At the a mean-field microkinetic model on optB88-vdW//rev-vdW-DF2 (worse than guessing on published processes) level, the EBCHDRu/H2 thermal ALD process for Ru on Ru(0001) (doses: 10 Pa for 2 s then 100 Pa for 10 s, with 5 s purges, PhEt: ethylbenzene, chd: 1,3-cyclohexadiene) (remark: this model missed its lab check; the model has no sink for the precursor's carbon, so any that stays limits growth; self-limited growth, with solid C favoured) shows a net Ru growth per cycle at 300 °C of 0.19 atoms/nm² and a net Ru growth per cycle at 400 °C of 0.51 atoms/nm².